First-principles data

DFT-PBEsol run on rubidium potassium zinc phosphide Rb2K2ZnP2 (R-3m) (remark: without LO-TO splitting) finished: highest-frequency Γ mode without LO–TO splitting = 408 1/cm